At the ωB97M-V on a saddle from the learned potential OrbMol-v2 level, the gas-phase oxidative addition of H2 to Cu(acac) to form CuH2(acac) (acac: acetylacetonate) (remark: not checked against measurements; DFT didn't confirm this saddle) shows a transition-state electronic energy relative to the separated reactants (triplet path, step 1 of 2) of 292.3 kJ/mol and a transition-state electronic energy relative to the separated reactants (triplet path, step 2 of 2) of 368.3 kJ/mol.

At the ωB97M-V on a saddle from the learned potential OrbMol-v2 level, the gas-phase insertion IrH(CO)4 + SiH2 → Ir(SiH3)(CO)4 (remark: not checked against measurements; DFT didn't confirm this saddle) shows an electronic energy of the singlet transition state relative to the separated reactants of 2.0 kJ/mol.

According to r2SCAN-D4 on a saddle from the learned potential OrbMol-v2, the gas-phase oxidative addition Cu(hfac) + H2 → CuH2(hfac) (hfac: hexafluoroacetylacetonate) (remark: not checked against measurements; DFT didn't confirm this saddle) has a transition-state electronic energy relative to the separated reactants (triplet path, step 2 of 2) of 233.1 kJ/mol.

At the ωB97M-V on a saddle from the learned potential OrbMol-v2 level, In(CH3)3 + Si2H6 → In(SiH3)(CH3)2 + SiH3CH3 (silylation, gas phase) (remark: not checked against measurements; DFT didn't confirm this saddle) shows an electronic energy of the singlet transition state relative to the separated reactants of 136.0 kJ/mol.

At the PBE0-D3(BJ) on a saddle from the learned potential OrbMol-v2 level, the gas-phase reaction Si(CH3)3(N(CH3)2) + HOSiH2OSiH2OH → Si(CH3)3(OSiH2OSiH2OH) + HN(CH3)2 (path: proton relay through the neighboring OH; second reactant: a molecular model of a pair of neighbouring silanols; surface modeled: silica) (remark: not checked against measurements; DFT didn't confirm this saddle; the direct proton transfer may be lower) shows an electronic energy of the singlet transition state relative to the separated reactants of 16.1 kJ/mol.

According to PW6B95-D3(BJ) on a saddle from the learned potential OrbMol-v2, the gas-phase silylation Rh(cod)Cp + SiH4 → Rh(SiH3)(cod) + CpH (cod: 1,5-cyclooctadiene) (remark: not checked against measurements; DFT didn't confirm this saddle) has an electronic energy of the transition structure in step 1 of the 2-step singlet mechanism referenced to the isolated reactants of 70.0 kJ/mol.

According to r2SCAN-D4 on a saddle from the learned potential OrbMol-v2, the gas-phase silylation CoCp(CO)2 + SiH4 → Co(SiH3)(CO)2 + CpH (remark: not checked against measurements; DFT didn't confirm this saddle) has an electronic energy of the singlet transition state relative to the separated reactants of 169.3 kJ/mol.

According to ωB97M-V on a saddle from the learned potential OrbMol-v2, the addition channel of the gas-phase OsO4 + BH3 reaction leading to OsH(O)3(BH2O) (remark: not checked against measurements; DFT didn't confirm this saddle) has an electronic energy of the transition structure in step 1 of the 2-step singlet mechanism referenced to the isolated reactants of 2.1 kJ/mol.

According to PBE0-D3(BJ) on a saddle from the learned potential OrbMol-v2, the vapor-phase oxidative addition (OA) step Ru(CH2CHCHCH2)(CO)2 + H2 → RuH2(CH2CHCHCH2)(CO)2 (remark: not checked against measurements; DFT didn't confirm this saddle) has an electronic energy of the transition structure in step 2 of the 2-step singlet mechanism referenced to the isolated reactants of -62.8 kJ/mol.

At the r2SCAN-D4 on a saddle from the learned potential OrbMol-v2 level, the gas-phase abstraction RuOF4 + H → RuOF3 + HF (remark: not checked against measurements; DFT didn't confirm this saddle) shows a doublet transition-state energy without ZPE, relative to the free reactants of 9.1 kJ/mol.

According to PW6B95-D3(BJ) on a saddle from the learned potential OrbMol-v2, the addition channel of the gas-phase RuO4 + Si2H6 reaction leading to RuO2(SiH3O)2 (remark: not checked against measurements; DFT didn't confirm this saddle) has an electronic energy of the singlet transition state relative to the separated reactants of 51.0 kJ/mol.

According to PBE0-D3(BJ) on a saddle from the learned potential OrbMol-v2, gas-phase ligand exchange between Ni(CH2CHCH2)2 and Al(CH3)3 to form Ni(CH2CHCH2)(CH3) and Al(CH2CHCH2)(CH3)2 (remark: not checked against measurements; DFT didn't confirm this saddle) has an electronic energy of the transition structure in step 1 of the 2-step singlet mechanism referenced to the isolated reactants of -25.5 kJ/mol.

At the ωB97M-V on a saddle from the learned potential OrbMol-v2 level, the gas-phase oxygen transfer RhCp + N2O → RhOCp + N2 (remark: not checked against measurements; DFT didn't confirm this saddle) shows an electronic energy of the singlet transition state relative to the separated reactants of 8.5 kJ/mol.

According to PBE0-D3(BJ) on a saddle from the learned potential OrbMol-v2, the vapor-phase oxidative addition (OA) step Pt(PF3)3 + SiH4 → PtH(SiH3)(PF3)3 (remark: not checked against measurements; DFT didn't confirm this saddle) has an electronic energy of the transition structure in step 2 of the 2-step singlet mechanism referenced to the isolated reactants of -30.4 kJ/mol.

According to r2SCAN-D4 on a saddle from the learned potential OrbMol-v2, the gas-phase oxidative addition CuCp + H2 → CuH2Cp (remark: not checked against measurements; DFT didn't confirm this saddle) has a transition-state electronic energy relative to the separated reactants (triplet path) of 201.0 kJ/mol.

At the PW6B95-D3(BJ) on a saddle from the learned potential OrbMol-v2 level, the vapor-phase oxidative addition (OA) step CuCl + SiH2Cl2 → Cu(SiH2Cl)Cl2 (remark: not checked against measurements; DFT didn't confirm this saddle) shows an electronic energy of the singlet transition state relative to the separated reactants of 0.7 kJ/mol.

According to r2SCAN-D4 on a saddle from the learned potential OrbMol-v2, the gas-phase reaction MoO2Br2 + HOSiH2OSiH2OH → MoO2(OSiH2OSiH2OH)Br + HBr (path: proton relay through the neighboring OH; second reactant: a molecular model of a pair of neighbouring silanols; surface modeled: silica) (remark: not checked against measurements; DFT didn't confirm this saddle; the direct proton transfer may be lower) has an electronic energy of the singlet transition state relative to the separated reactants of 22.1 kJ/mol.

At the ωB97M-V on a saddle from the learned potential OrbMol-v2 level, the gas-phase silylation RhCl(CO)2 + SiHCl3 → Rh(SiCl3)(CO)2 + HCl (remark: not checked against measurements; DFT didn't confirm this saddle) shows an electronic energy of the singlet transition state relative to the separated reactants of 112.1 kJ/mol.

According to ωB97M-V on a saddle from the learned potential OrbMol-v2, TiI4 + SiH2 → Ti(SiH2I)I3 (insertion, gas phase) (remark: not checked against measurements; DFT didn't confirm this saddle) has an electronic energy of the transition structure in step 2 of the 2-step singlet mechanism referenced to the isolated reactants of -178.2 kJ/mol.

According to PBE0-D3(BJ) on a saddle from the learned potential OrbMol-v2, the gas-phase formation of MoO(HCOO)F3 and HF from MoOF4 and HCOOH by protonolysis (remark: not checked against measurements; DFT didn't confirm this saddle) has an electronic energy of the singlet transition state relative to the separated reactants of -41.5 kJ/mol.

At the PBE0-D3(BJ) on a saddle from the learned potential OrbMol-v2 level, gas-phase ligand exchange between HfF4 and Al(C2H5)3 to form Hf(C2H5)F3 and Al(C2H5)2F (remark: not checked against measurements; DFT didn't confirm this saddle) shows an electronic energy of the transition structure in step 1 of the 2-step singlet mechanism referenced to the isolated reactants of -91.1 kJ/mol.

According to PW6B95-D3(BJ) on a saddle from the learned potential OrbMol-v2, the gas-phase ligand substitution of InF3 with SiH3N(CH3)2, giving In(N(CH3)2)F2 and releasing SiH3F (remark: not checked against measurements; DFT didn't confirm this saddle) has an electronic energy of the singlet transition state relative to the separated reactants of -96.6 kJ/mol.

At the ωB97M-V on a saddle from the learned potential OrbMol-v2 level, the vapor-phase oxidative addition (OA) step CoCl2 + NH3 → CoH(NH2)Cl2 (remark: not checked against measurements; DFT didn't confirm this saddle) shows a doublet transition-state energy without ZPE, relative to the free reactants of 249.2 kJ/mol.

At the r2SCAN-D4 on a saddle from the learned potential OrbMol-v2 level, the vapor-phase oxidative addition (OA) step RhCl(PF3) + H2 → RhH2Cl(PF3) (remark: not checked against measurements; DFT didn't confirm this saddle) shows an electronic energy of the transition structure in step 2 of the 2-step singlet mechanism referenced to the isolated reactants of -120.0 kJ/mol.